{"compound": "iron cobalt boride FeCoB2", "space_group": "Pmc21", "method": "vdW-DF-cx", "magnetic moment per atom [μB/atom]": 0.27}